DFT results

crystal, symmetry, system, method, remark, E_form [eV]
AuAg3, P-6m2, "neutral Au vacancy, 36-atom cell, Ag-rich", DFT (PBEsol), -, 0.89
intermetallic WMoCuAl5, "P4/mmm, No. 123", "neutral aluminum on the copper site, 32-atom cell, from the pure elements", DFT-LDA, doubtful: it includes the strain energy of another functional's geometry, -0.46
zirconium titanium nitride (ZrTiN2), "R-3m, No. 166", "neutral vacancy on the titanium sublattice, 28-atom cell, from the pure elements", LAK, doubtful: it includes the strain energy of another functional's geometry, 2.10
hexagonal tantalum diboride, -, "neutral hydrogen interstitial, 24-atom cell, Ta-rich", DFT (PBE), doubtful: it includes the strain energy of another functional's geometry, 2.54